DFT results

Q: What does PET-OMat-S (machine-learned potential) give for Cr at the vanadium position in C15 ZrV2 (1 in every 16 substituted)?
A: The substitution energy is -0.20 eV.